First-principles data

KTP-type KGeO(PO4) was studied in r²SCAN shifted to the HSE06 gap, where its a-axis refractive index at 589 nm equals 1.66, its RI at 589 nm (along b) equals 1.67 and its refractive index n in the crystallographic c direction at λ = 589 nm equals 1.67. Experiment gives it a refractive index of 1.6636 (at 589 nm, middle principal value).

C11H8FN3O (Pc) was studied in r²SCAN+rVV10 shifted to the HSE06 gap, where its RI at 589 nm (along b) equals 1.65, its 589 nm refractive index for polarization 5° off the c-axis equals 1.94 and its refractive index n for 589 nm light polarised nearly normal to the b–c plane equals 2.11.

MgCuP (P4/nmm) was studied in r²SCAN shifted to the HSE06 gap, where its no(589 nm) equals 4.35 and its refractive index n in the crystallographic c direction at λ = 589 nm equals 4.48.

C22H18CuLu2N2O18 (P-1) was studied in r²SCAN+rVV10 shifted to the HSE06 gap, where its 589 nm refractive index for polarization 36° off the c-axis equals 1.60, its n (λ = 589 nm, E at 24° to b) equals 1.74 and its refractive index n at 54° from [100] (λ = 589 nm) equals 1.79.

Within r²SCAN shifted to the HSE06 gap, LiCuThS3 (Cmcm) is found to have an a-axis refractive index at 589 nm of 2.71, a RI at 589 nm (along b) of 2.50 and a refractive index n in the crystallographic c direction at λ = 589 nm of 2.71.

Sr3Cu2O4Br2 (I4/mmm) was studied in r²SCAN+rVV10 shifted to the HSE06 gap, where its no(589 nm) equals 2.45 and its refractive index n in the crystallographic c direction at λ = 589 nm equals 1.91.

Rb3OsH7 (Fmm2) was studied in r²SCAN shifted to the HSE06 gap, where its a-axis refractive index at 589 nm equals 1.83, its RI at 589 nm (along b) equals 1.87 and its refractive index n in the crystallographic c direction at λ = 589 nm equals 1.83.

Within r²SCAN shifted to the HSE06 gap, NaMoO2(AsO4) (Pca21) is found to have an a-axis refractive index at 589 nm of 1.93, a RI at 589 nm (along b) of 1.89 and a refractive index n in the crystallographic c direction at λ = 589 nm of 2.00.

Within r²SCAN+U+rVV10 shifted to the HSE06 gap, TiBrCl2 (Amm2) is found to have an a-axis refractive index at 589 nm of 2.22, a RI at 589 nm (along b) of 2.02 and a refractive index n in the crystallographic c direction at λ = 589 nm of 1.97.

TlCaLaBr6 (P-31c) was studied in r²SCAN+rVV10 shifted to the HSE06 gap, where its no(589 nm) equals 1.87 and its refractive index n in the crystallographic c direction at λ = 589 nm equals 1.85.

C16H15NOS (P1) was studied in r²SCAN+rVV10 shifted to the HSE06 gap, where its 589 nm refractive index for polarization 63° off the c-axis equals 1.61, its n (λ = 589 nm, E at 22° to b) equals 2.00 and its 589 nm refractive index for polarization 40° off the c-axis equals 2.25.

Within r²SCAN+rVV10 shifted to the HSE06 gap, CaPb3S4 (Cmmm) is found to have an a-axis refractive index at 589 nm of 3.78, a RI at 589 nm (along b) of 3.66 and a refractive index n in the crystallographic c direction at λ = 589 nm of 3.75.

YbSiN2 (P21/c) was studied in r²SCAN shifted to the HSE06 gap, where its RI at 589 nm (along b) equals 2.48, its 589 nm refractive index for polarization 12° off the c-axis equals 2.48 and its refractive index n at 33° from [100] (λ = 589 nm) equals 2.54.

Within r²SCAN shifted to the HSE06 gap, K3Ca2TaO6 (C2/m) is found to have a refractive index along c* at a wavelength of 589 nm of 1.81, a RI at 589 nm (along b) of 1.85 and an a-axis refractive index at 589 nm of 1.85.

RaWO4 (I41/a) was studied in r²SCAN shifted to the HSE06 gap, where its no(589 nm) equals 1.90 and its refractive index n in the crystallographic c direction at λ = 589 nm equals 1.88.

Ce2PuS6 (Immm) was studied in r²SCAN shifted to the HSE06 gap, where its a-axis refractive index at 589 nm equals 4.76, its RI at 589 nm (along b) equals 4.45 and its refractive index n in the crystallographic c direction at λ = 589 nm equals 4.51.

K2CdGe2O6 (C2221) was studied in r²SCAN shifted to the HSE06 gap, where its a-axis refractive index at 589 nm equals 1.69, its RI at 589 nm (along b) equals 1.70 and its refractive index n in the crystallographic c direction at λ = 589 nm equals 1.69.

La2PaPuN6 (P21/c) was studied in r²SCAN shifted to the HSE06 gap, where its refractive index n at 9° from [100] (λ = 589 nm) equals 3.69, its RI at 589 nm (along b) equals 3.70 and its principal refractive index at 589 nm (axis nearly normal to the ab plane) equals 3.73.

Within r²SCAN shifted to the HSE06 gap, Rb2SrAg2H6 (R-3m) is found to have a no(589 nm) of 1.97 and a refractive index n in the crystallographic c direction at λ = 589 nm of 1.94.

NiPuBr6 (C2/m) was studied in r²SCAN+U+rVV10 shifted to the HSE06 gap, where its RI at 589 nm (along b) equals 2.19, its refractive index n at 51° from [100] (λ = 589 nm) equals 2.44 and its 589 nm refractive index for polarization 33° off the c-axis equals 2.68.

TlCu2MoCl8 (P-1) was studied in r²SCAN+U+rVV10 shifted to the HSE06 gap, where its refractive index n at 48° from [100] (λ = 589 nm) equals 1.60, its 589 nm refractive index for polarization 38° off the c-axis equals 1.85 and its n (λ = 589 nm, E at 33° to b) equals 2.07.

Within r²SCAN+rVV10 shifted to the HSE06 gap, KMnSb (P4/nmm) is found to have a no(589 nm) of 3.72 and a refractive index n in the crystallographic c direction at λ = 589 nm of 3.13.

Li4Sn3S8 (R-3m) was studied in r²SCAN shifted to the HSE06 gap, where its no(589 nm) equals 2.59 and its refractive index n in the crystallographic c direction at λ = 589 nm equals 2.44.

Within r²SCAN+rVV10 shifted to the HSE06 gap, AlPSe2S2 (P222) is found to have an a-axis refractive index at 589 nm of 2.28, a RI at 589 nm (along b) of 2.32 and a refractive index n in the crystallographic c direction at λ = 589 nm of 2.20.